Computed values

With r2SCAN on r2SCAN+rVV10 geometries, we obtain for a surface Ti atom (bonded to 8 Si, and to Cl of the adsorbate; 0.1 Å above the adsorbate-free surface's top heavy atom; one of 2 alike) beside reacted MoCl5 (split into Cl3Mo (on Si and Ti) and 2 × Cl (on Ti)) on clean C54 TiSi2(001) surface (surface coverage 0.64 nm⁻²) (remark: the thin slab distorts; the surface is metastable, as it has a lower form; may be in another magnetic state; other products may be lower) a Bader effective charge of titanium in the ground state of 1.40 e and a Bader atomic charge q(Ti) in the core-hole final state, hole charge counted of 0.99 e.
With r2SCAN on r2SCAN+rVV10 geometries, we obtain for a surface Ti atom (bonded to 2 F and 4 O, and to O of the adsorbate; 1.5 Å below the adsorbate-free surface's top heavy atom) beside intact adsorbed acetic acid on fluorine-passivated anatase TiO2(101), 5.2 terminal + 5.2 bridging F per nm² (surface coverage 0.86 nm⁻²) a Bader effective charge of titanium in the ground state of 2.40 e and a Bader atomic charge q(Ti) in the core-hole final state, hole charge counted of 2.18 e.
With r2SCAN on r2SCAN+rVV10 geometries, we obtain for a Ti atom (bonded to 4 I, and to 3 Si and 4 Ni of the surface) of intact adsorbed TiI4 on bare NiSi (010) substrate (Pnma axes, b < a, c) (surface coverage 0.89 nm⁻²) (remark: the thin slab distorts; the surface is metastable, as it has a lower form; partly dissociated, with a bond stretched by over 18%; at best metastable, as a reacted form is lower) a Bader effective charge of titanium in the ground state of 1.42 e, a Bader atomic charge q(Ti) in the core-hole final state, hole charge counted of 1.03 e and a number of electrons gained by the adsorbate on core-hole formation from Bader analysis, which overestimates the charge transfer of 1.27.
With r2SCAN on r2SCAN+rVV10 geometries, we obtain for a Ti atom (bonded to 4 Br, and to 4 Ir of the surface) of intact adsorbed TiBr4 on adsorbate-free Ir(111) (surface coverage 0.98 nm⁻²) a Bader effective charge of titanium in the ground state of 1.70 e, a Bader atomic charge q(Ti) in the core-hole final state, hole charge counted of 1.34 e and a number of electrons gained by the adsorbate on core-hole formation from Bader analysis, which overestimates the charge transfer of 1.16.
With r2SCAN, we obtain for Ti_{i} migration in cubic ZrC (zirconium carbide) in Fm-3m a q_Bader(Ti) at the transition state of 1.17 e, a m_Ti at the TS of 0.45 μB, a defect relaxation volume in the saddle-point configuration of 22.0 Å^3, a shortest Ti–C separation in the transition-state geometry of 1.94 Å and a shortest Ti–Zr separation in the transition-state geometry of 2.24 Å.
With r2SCAN, we obtain for interstitially incorporated Ti in amorphous HfAl2O5 (defect charge 0, ensemble average over cells) (remark: a learned potential made the glass; charge or spin leaves the guest in some cells) a Bader charge of Ti at the transition state of migration of 1.24 e, a total magnetisation at the diffusion saddle point of 1 μB, a Ti nearest-neighbor distance at the top of the migration barrier of 1.98 Å and an E_strain of the glass (transition state of migration) of 7.50 eV.
Calculations on the La–Ti complex (La_{Zr}–Ti_{Zr}) in baddeleyite (zirconia) (charge -1, atom: Ti with 6 O at 1.81 to 2.16 Å, part of the defect) with r2SCAN yield a ground-state partial charge on titanium from Bader analysis of 2.31 e.
Calculations on Ti migration by the interstitial mechanism in MoP in P-6m2 with r2SCAN yield a q_Bader(Ti) at the transition state of 1.01 e, a m_Ti at the TS of 0 μB, a defect relaxation volume in the saddle-point configuration of 21.0 Å^3, a shortest Ti–P separation in the transition-state geometry of 2.15 Å and a shortest Ti–Mo separation in the transition-state geometry of 2.42 Å.
Calculations on Ti diffusion by exchange with a vacancy in cubic NbC (niobium carbide) in Fm-3m (on the Nb sublattice, in a pair with one Nb vacancy) with r2SCAN yield a QTAIM charge of Ti in the ground-state configuration of 1.77 e, a magnetic moment of Ti in the lowest-energy state of 0 μB, a defect-induced volume change upon relaxation, lowest-energy state of -5.1 Å^3 and a d_min(Ti-C) in the lowest-energy configuration of 2.21 Å.
With r2SCAN, we obtain for a Ti atom (bonded to 5 N at 1.96 to 2.16 Å and 1 O at 2.16 Å; bonded to the added O; 2.2 Å into the electrode from the electrode's other outer plane) at O on N's site (4.3 Å into the electrode from the electrode's outer plane) in a stack of (010)-oriented monoclinic ZrO2 between two (001)-oriented TiN electrodes with O added at an areal density of 5.5 nm⁻² (remark: one small model of the interface) a Bader atomic charge Q_B(Ti) in the electronic ground state of 1.93 e.
With r2SCAN on r2SCAN+rVV10 geometries, we obtain for a Ti atom (in Cl3Ti; bonded to 3 Cl, and to O of the surface) of the adsorbed product of the step O-H* + TiCl4 → O-TiCl3* + HCl on (OH + H)/GaAs(110) (one Ga-OH bond per top Ga, one As-H bond per top As) (surface coverage 0.74 nm⁻²) (remark: the surface is metastable, as it has a lower form; the product may have lower forms) a Bader effective charge of titanium in the ground state of 2.06 e.